DFT results

compound & symmetry & case & functional & result \\
\hline
MoCoP & Pnma & (100) surface, 8.6 Å film & PBEsol & calculated band gap 0.00 eV \\
Fe$_2$Co$_3$Ga & No. 164 & - & r²SCAN+rVV10 & magnetic moment 1.67 μB/atom \\
MoNiAs & No. 189 & As-site Pb (3-fold site), substituted fraction x = 1/9 & r2SCAN & lattice constant a 6.025 Å; lattice constant c 3.935 Å; mean distance from the doped site to its 3 nearest neighbours 2.483 Å; change in volume per atom 2.895 % \\
KLuO2 & P63/mmc & neutral H interstitial, 32-atom cell & r2SCAN & net spin moment of the cell 1 μB; largest spin moment on one atom 0.259 μB \\